{"compound": "zircon-type ZrSiO4", "system": "(H_i–H_i) defect complex, charge +1, spin 1/2, about C1 symmetry, nucleus: O with 1 Si at 1.61 Å and 2 Zr at 2.17 to 2.20 Å, 2.17 Å from the atom with the most spin", "method": "DD-PBE0 on HSE06 geometries", "remark": "this charge is never the stable one", "a_iso(¹⁷O) [MHz]": 4.84, "electron–nuclear dipolar coupling constant T for ¹⁷O (A∥ = A_iso + 2T) [MHz]": -2.72, "Voronoi atomic spin population ρ [electrons]": 0.049}
{"compound": "I-adsorbed Si(111) (θ = 1.3 I/nm², clean starting surface: 2×2 with adatoms and rest atoms)", "system": "reaction I(g) → I(surface), 1.53 nm^2 surface supercell", "method": "rev-vdW-DF2//r²SCAN+rVV10", "remark": "r2SCAN+rVV10 missed its lab check on metals; a rebuilt layer, which a real surface needn't reach", "mean reaction energy between zero coverage and this coverage [eV]": -3.04}
{"compound": "amorphous Ga-Zn oxide (Ga:Zn = 1:2)", "system": "O vacancy holding one H (charge 0; as H on metal; the missing O was bonded to 4 Zn; nearest metals Zn at 1.5 Å, Zn at 1.6 Å, Zn at 1.8 Å, Zn at 2.4 Å and Zn at 3.5 Å)", "method": "HSE06", "remark": "not checked against measurements; a learned potential made the glass", "energy relative to the average of the states with one more and one fewer electron (positive means this form is never stable) [eV]": 0.89}
{"compound": "InSb (F-43m) with P on 3.12% of the Sb sites (4.5×10²⁰ cm⁻³)", "system": "periodic array of neutral dopants, at the undoped r2SCAN+rVV10 lattice, no spin-orbit coupling", "method": "LAK on r²SCAN geometries", "remark": "not checked against measurements", "host-core-aligned shift of the valence band maximum (VBM) with doping [eV]": -0.024, "unfolded spectral weight of the valence band maximum [%]": 98, "proportion of the VBM wavefunction residing on P [%]": 1.1, "E_C(doped) − E_C(undoped) with the host cores aligned [eV]": -0.089, "Bloch spectral weight of the CB edge [%]": 95, "proportion of the CBM wavefunction residing on P [%]": 2.1}